First-principles data

[DFT-PBEsol] C1 In6 P2 [P1̄, No. 2]: cell volume per atom = 21.1 Å³/atom
[DFT (r2SCAN)] C3 Hf4 Mo1 N2 [R3̄m, No. 166], neutral Va_C (next to 3 Hf and 3 Mo), 30-atom supercell: electronic DOS in a window of about ±0.4 eV centered on the Fermi energy = 0.247 states/eV per atom